First-principles data

Compound	Symmetry	Case	Theory	Remark	DOS near E<sub>F</sub> (about ±0.2 eV) [states/eV per atom]
BaCu<sub>2</sub>Al	-	film, in (10-10) orientation,, ~7 Å thick, indexed on the ordered crystal's axes, outermost Cu replaced by Co	GGA-PBEsol	doubtful	0.840
tetragonal Nb<sub>2</sub>Si (100) surface	I4/mcm	12.3-Å-thick slab	r²SCAN	-	0.813